First-principles data

clean TiN(100), reaction Co(CO)3(NO) → O* + C3CoNO3* at a full inhibitor layer of butanethiol (bound by BuSH → C4H9S* + ½ H2; 5.6 per nm²), A = 1.78 nm² per cell; r²SCAN+rVV10 (remark: not checked against measurements; a higher saddle may lie on the way; an unconfirmed saddle; its electronic state is in doubt; the inhibitors move aside, over an unknown barrier; the reference layer relaxed to a lower form); activation barrier relative to the adsorbed state 2.32 eV
amorphous HfO2 surface with an OH density of 6.7 nm⁻², (cyclopentadienyl)trimethoxohafnium adsorbed on a full inhibitor layer of acetic acid (bound by AcOH + OH* → C2H3O2* + H2O; 6.7 per nm²), A = 1.19 nm² per cell; r²SCAN+rVV10 (remark: not checked against measurements; one patch of a glass that a learned potential made); energy of molecular adsorption, with negative values meaning bound -0.91 eV
chlorine-functionalized SiO2(101) in the α-cristobalite phase with 4.9 Cl per nm², reaction Cl* + MoOCl4 → MoOCl5* (bound by one of its O in the place of that Cl), A = 1.63 nm² per cell; r²SCAN+rVV10 (remark: this method missed its lab check on barriers); activation barrier relative to the adsorbed state 1.41 eV; ΔE‡ relative to the separated reactants 0.92 eV